Calculated properties

## rutile-type RhO2
GGA-PBE results
density of states within about 0.4 eV of the Fermi energy: 0.594 states/eV per atom

## (110) chalcopyrite CuInS2 surface, 5.9 Å thin film
GGA-PBE results
electron affinity: 4.3 eV
measured: CuInS2 (chalcopyrite, I-42d): electron affinity 4.04 eV

## ordered Ga0.8Al0.2As (space group Imm2), neutral vacancy on the arsenic sublattice (next to 1 Al and 3 Ga), supercell size: 30 atoms, reference: pure elements
vdW-DF-cx results
remark: doubtful: it includes the strain energy of another functional's geometry
formation energy: 3.1 eV

## (10-10) hexagonal CdS surface, 18.2 Å thin film
GGA-PBE results
electron affinity: 4.7 eV
measured: CdS (P63mc): electron affinity 4.5 eV

## C2 Ta1 Zr1 (space group P4/mmm)
r2SCAN+D3(BJ)-ATM results
polycrystalline shear modulus in the Voigt-Reuss-Hill approximation: 210.4 GPa
E_VRH: 507.4 GPa
Poisson's ratio from the Hill-averaged bulk and shear moduli: 0.206
polycrystalline longitudinal sound velocity: 7.414 km/s
S-wave velocity of the polycrystalline material: 4.513 km/s
θ_D from elastic constants: 650.1 K

## (11-20) δ-WN surface, 8.5 Å thin film
GGA-PBE results
vacuum work function: 4.2 eV
measured: WN (phase not stated): work function 5 eV

## B1 W2 (space group I4/mcm), neutral interstitial oxygen atom, -2% biaxial (001) strain, 24-atom supercell, W-rich conditions
PW91 results
remark: doubtful: it includes the strain energy of another functional's geometry
formation energy: 1.5 eV

## (010) N3 Ti2 Zr1 surface (space group Immm), 6.6 Å thin film
GGA-PBEsol results
remark: doubtful: it includes the strain energy of another functional's geometry
E_surf: 1.6 J/m2

## (100) Nb1 O4 V1 surface (space group Imm2), 7.9 Å thin film
GGA-PBE results
maximum site-projected spin moment: 1.905 Bohr magnetons

## (001) scheelite ZrGeO4 surface, 7.9 Å thin film
PBE0@PBE results
electron affinity: 2.6 eV

## (001) Br1 Nb1 Se1 surface (space group F-43m), 10.3 Å thin film
GGA-PBE results
electron affinity: 4.5 eV

## ordered Mg0.5Zn0.5O (space group Pmn2_1), nitrogen substitutional on oxygen (next to 1 Mg and 3 Zn), 25% N doping, +1% biaxial strain in the (001) plane ({100} in the parent tetragonal cell)
HSE results
calculated largest spacing between adjacent energy levels near the Fermi level: 1.791 eV
calculated E_LUMO − E_HOMO: 0.000 eV
total magnetic moment per cell: 0.999 Bohr magnetons
maximum site-projected spin moment: 0.583 Bohr magnetons
measured: Mg0.5Zn0.5O (alloy): band gap 4.5 eV (film, metastable solid solution)